Computed values

hcp ruthenium metal, Ru-vacancy-assisted migration of Ru-site vanadium; r2SCAN; migration barrier (in all three dimensions) 2.03 eV; top of the highest hop in which the guest moves 1.09 eV; activation energy of diffusion 4.94 eV; vacancy formation energy 2.89 eV; solute-vacancy binding energy (positive if they attract) -0.02 eV